Computed values

r²SCAN+rVV10 gives perovskite-phase BaTiO3 with Nb occupying 1 of the Ti sites and N occupying 1 of the O sites in 8 formula units (most stable of the configurations tested, unstressed, monoclinic Cm) (remark: not checked against measurements) an average Ba bond length of 2.841 Å, a minimum Ba bond distance d_min of 2.755 Å, a Ba effective coordination number of 11.8, a greatest distance of any Ba atom from its ideal site of 0.14 Å, an average Ti bond length of 1.948 Å and a minimum Ti bond distance d_min of 1.842 Å.